Computed values

r²SCAN+rVV10//rev-vdW-DF2 predicts that the elementary step SiICH3* → SiCH3* + I* at the Si/Ti-terminated (0001) surface of Ti5Si3 (remark: not checked against measurements; run without spin, with rev-vdW-DF2's change with spin added; the program warned about an electronic state) has a ΔE_rxn (species adsorbed separately) of -1.19 eV.